{"compound": "CH₂NH(ads) → CH₂(ads) + NH(ads) on Mo₅Si₃(110) with Si termination", "method": "RPBE//rev-vdW-DF2", "remark": "a much lower path may exist", "activation barrier from the adsorbed reactant [eV]": 1.71, "energy of the transition state relative to the gas-phase reactant [eV]": 0.32}